Calculated properties

transition-state theory on RPBE with PBEsol's prefactor predicts that an isolated Ni adatom on strained Ti(0001) (in-plane εxx = εyy = −3%) (remark: not checked against measurements; probably depends on the cell's size; the clean slab's structure differs between functionals) has a rate per path of hopping in the easiest direction (25 °C) of 6.8e+09 s⁻¹, a rate per path of hopping in the easiest direction (100 °C) of 2.3e+10 s⁻¹ and a rate per path of hopping in the easiest direction (250 °C) of 8.8e+10 s⁻¹. transition-state theory on PBEsol with r²SCAN+rVV10's prefactor gives a single carbon atom on the (100) face of gold (remark: the same calculation in r2SCAN+rVV10 missed its lab check on barriers) a rate per path of hopping in the easiest direction (25 °C) of 5.5 s⁻¹, a rate per path of hopping in the easiest direction (100 °C) of 1400 s⁻¹, a rate per path of hopping in the easiest direction (250 °C) of 750000 s⁻¹ and a rate per path of hopping in the easiest direction (400 °C) of 2.4e+07 s⁻¹. transition-state theory on r²SCAN+rVV10 gives a single hydrogen atom on the (100) face of iridium (remark: this method missed its lab check on barriers; only a scale, as the barrier is under 3 kT) a rate per path of hopping in the easiest direction (250 °C) of 1.2e+12 s⁻¹ and a rate per path of hopping in the easiest direction (400 °C) of 2.3e+12 s⁻¹. transition-state theory on PBEsol gives a single Ag adatom on Rh(110) (remark: the same calculation in r2SCAN+rVV10 missed its lab check on barriers) a rate per path of hopping in the easiest direction (25 °C) of 14000 s⁻¹, a rate per path of hopping in the easiest direction (100 °C) of 620000 s⁻¹, a rate per path of hopping in the easiest direction (250 °C) of 4.5e+07 s⁻¹ and a rate per path of hopping in the easiest direction (400 °C) of 4.8e+08 s⁻¹. transition-state theory on r²SCAN+rVV10 with rev-vdW-DF2's prefactor gives a single Pb adatom on bare RuAl(110) (remark: this method missed its lab check on barriers; the program warned about an electronic state; the slab's magnetism may be an artefact; the prefactor is assumed, and may be tenfold off) a rate per path of hopping in the easiest direction (25 °C) of 1500 s⁻¹, a rate per path of hopping in the easiest direction (100 °C) of 110000 s⁻¹, a rate per path of hopping in the easiest direction (250 °C) of 1.6e+07 s⁻¹ and a rate per path of hopping in the easiest direction (400 °C) of 2.4e+08 s⁻¹. transition-state theory on RPBE gives an isolated W adatom on strained Al(111) (in-plane εxx = εyy = −3%) (remark: not checked against measurements; the adatom is metastable, as it's lower once it enters or rearranges the surface; the prefactor is assumed, and may be tenfold off) a rate per path of hopping in the easiest direction (25 °C) of 14000 s⁻¹, a rate per path of hopping in the easiest direction (100 °C) of 980000 s⁻¹, a rate per path of hopping in the easiest direction (250 °C) of 1.3e+08 s⁻¹ and a rate per path of hopping in the easiest direction (400 °C) of 2.1e+09 s⁻¹. transition-state theory on RPBE with r²SCAN+rVV10's prefactor gives a single Ti adatom on Cu(111) under 3% of biaxial compression (remark: not checked against measurements; only a scale, as the barrier is under 3 kT) a rate per path of hopping in the easiest direction (25 °C) of 1.2e+12 s⁻¹, a rate per path of hopping in the easiest direction (100 °C) of 1.3e+12 s⁻¹, a rate per path of hopping in the easiest direction (250 °C) of 1.4e+12 s⁻¹ and a rate per path of hopping in the easiest direction (400 °C) of 1.4e+12 s⁻¹. transition-state theory on PBEsol gives a single B adatom on Hf(0001) (remark: the same calculation in r2SCAN+rVV10 missed its lab check on barriers) a rate per path of hopping in the easiest direction (25 °C) of 25000 s⁻¹, a rate per path of hopping in the easiest direction (100 °C) of 1.4e+06 s⁻¹, a rate per path of hopping in the easiest direction (250 °C) of 1.3e+08 s⁻¹ and a rate per path of hopping in the easiest direction (400 °C) of 1.7e+09 s⁻¹. transition-state theory on r²SCAN+rVV10 gives a single W adatom on the Mo(110) surface whose outermost layer is one-quarter Cu (remark: not checked against measurements; the added element's arrangement is assumed) a rate per path of hopping in the easiest direction (25 °C) of 1.4e-06 s⁻¹, a rate per path of hopping in the easiest direction (100 °C) of 0.0063 s⁻¹, a rate per path of hopping in the easiest direction (250 °C) of 93 s⁻¹ and a rate per path of hopping in the easiest direction (400 °C) of 19000 s⁻¹. transition-state theory on r²SCAN+rVV10 with PBEsol's prefactor predicts that isolated Mo_ad on Pt(111) (biaxial tension, ε = 1.5%) (remark: not checked against measurements; the slab's magnetism may be an artefact) has a rate per path of hopping in the easiest direction (25 °C) of 1700 s⁻¹, a rate per path of hopping in the easiest direction (100 °C) of 140000 s⁻¹, a rate per path of hopping in the easiest direction (250 °C) of 2.1e+07 s⁻¹ and a rate per path of hopping in the easiest direction (400 °C) of 3.3e+08 s⁻¹. transition-state theory on r²SCAN+rVV10 gives a single Na atom adsorbed on Ru(0001) with a monolayer of H in the fcc hollow sites (remark: this method missed its lab check on barriers; only a scale, as the barrier is under 3 kT) a rate per path of hopping in the easiest direction (250 °C) of 3.1e+11 s⁻¹ and a rate per path of hopping in the easiest direction (400 °C) of 5.4e+11 s⁻¹. transition-state theory on r²SCAN+rVV10 predicts that an isolated Ir adatom on single-layer WSe₂ (remark: this method missed its lab check on barriers) has a rate per path of hopping in the easiest direction (25 °C) of 5.1e-06 s⁻¹, a rate per path of hopping in the easiest direction (100 °C) of 0.026 s⁻¹, a rate per path of hopping in the easiest direction (250 °C) of 440 s⁻¹ and a rate per path of hopping in the easiest direction (400 °C) of 97000 s⁻¹. transition-state theory on RPBE with r²SCAN+rVV10's prefactor predicts that a single Cr adatom on TiN(111) with 1 ML of O occupying the sites of the next N layer (remark: the same calculation in r2SCAN+rVV10 missed its lab check on barriers; an idealized termination) has a rate per path of hopping in the easiest direction (25 °C) of 8.2e+09 s⁻¹, a rate per path of hopping in the easiest direction (100 °C) of 2.5e+10 s⁻¹ and a rate per path of hopping in the easiest direction (250 °C) of 8.9e+10 s⁻¹. transition-state theory on PBEsol gives a single magnesium atom on the (111) face of palladium (remark: the same calculation in r2SCAN+rVV10 missed its lab check on barriers; only a scale, as the barrier is under 3 kT) a rate per path of hopping in the easiest direction (100 °C) of 2e+11 s⁻¹, a rate per path of hopping in the easiest direction (250 °C) of 4.4e+11 s⁻¹ and a rate per path of hopping in the easiest direction (400 °C) of 6.7e+11 s⁻¹. transition-state theory on RPBE with r²SCAN+rVV10's prefactor gives an individual Mg atom on an uncovered NiAl(110) substrate (remark: the same calculation in r2SCAN+rVV10 missed its lab check on barriers) a rate per path of hopping in the easiest direction (25 °C) of 7.9e+08 s⁻¹, a rate per path of hopping in the easiest direction (100 °C) of 5.4e+09 s⁻¹, a rate per path of hopping in the easiest direction (250 °C) of 4.8e+10 s⁻¹ and a rate per path of hopping in the easiest direction (400 °C) of 1.6e+11 s⁻¹. transition-state theory on RPBE with r²SCAN+rVV10's prefactor predicts that a single aluminum adatom on bare WC(0001) ending in W (remark: the same calculation in r2SCAN+rVV10 missed its lab check on barriers) has a rate per path of hopping in the easiest direction (25 °C) of 2.1e+10 s⁻¹ and a rate per path of hopping in the easiest direction (100 °C) of 5.8e+10 s⁻¹.